{"compound": "tetragonal Sr3MnTiO7", "space_group": "I4mm", "method": "r²SCAN+U", "remark": "without LO-TO splitting", "top zone-centre optical mode [cm-1]": 673}
{"compound": "scheelite-type HfGeO4", "method": "r2SCAN", "remark": "without LO-TO splitting", "top zone-centre optical mode [cm-1]": 800}
{"compound": "monoclinic SbF5", "space_group": "C2/c", "method": "r²SCAN+rVV10", "remark": "without LO-TO splitting", "top zone-centre optical mode [cm-1]": 720}
{"compound": "cubic Sr4Al6O12(SO4)", "space_group": "I-43m", "method": "r2SCAN", "remark": "has imaginary modes; without LO-TO splitting", "top zone-centre optical mode [cm-1]": 1125}
{"compound": "monoclinic NaFeZr2F11", "space_group": "C2/m", "method": "r²SCAN+U", "remark": "has imaginary modes; without LO-TO splitting", "top zone-centre optical mode [cm-1]": 627}
{"compound": "trigonal Sm2O2Se", "space_group": "P-3m1", "method": "r2SCAN", "remark": "without LO-TO splitting", "top zone-centre optical mode [cm-1]": 442}
{"compound": "orthorhombic CaMnO2", "space_group": "Pmmn", "method": "r²SCAN+U", "remark": "without LO-TO splitting", "top zone-centre optical mode [cm-1]": 485}
{"compound": "monoclinic C4H10Cl2FeN2", "space_group": "C2/c", "method": "r²SCAN+rVV10", "remark": "without LO-TO splitting", "top zone-centre optical mode [cm-1]": 3343}
{"compound": "TiMnIrSn", "space_group": "F-43m", "method": "r2SCAN", "remark": "without LO-TO splitting", "top zone-centre optical mode [cm-1]": 223}
{"compound": "monoclinic AgPdF3", "space_group": "P21/m", "method": "r2SCAN", "remark": "without LO-TO splitting", "top zone-centre optical mode [cm-1]": 513}
{"compound": "K2MgRuH6", "space_group": "P-3m1", "method": "r2SCAN", "remark": "without LO-TO splitting", "top zone-centre optical mode [cm-1]": 1724}
{"compound": "monoclinic Cs2NaMnF6", "space_group": "C2/m", "method": "r²SCAN+U", "remark": "without LO-TO splitting", "top zone-centre optical mode [cm-1]": 579}